Computed values

Sn6SeTe5 (space group C2/m, No. 12) by PET-OMAD-S (machine-learned potential) -> polycrystalline shear modulus in the Voigt-Reuss-Hill approximation 21.43 GPa, Hill-averaged Young's modulus 55.79 GPa, ν_VRH 0.302, longitudinal wave velocity of the polycrystalline aggregate 3.393 km/s, isotropic aggregate V_S 1.808 km/s, Debye temperature derived from elastic moduli 193.2 K
Ga2TeSe (space group R3m, No. 160) by LDA -> lowest Γ-point phonon frequency excluding acoustic modes (imaginary reported as negative) 50.74 cm^-1
Ti2W2C3 (space group Imm2, No. 44) by PBEsol -> room-temperature resistivity 36.0 μΩ-cm
TiPdAuIn (space group F-43m, No. 216) by AM05 -> volume 16.8 Å³ per atom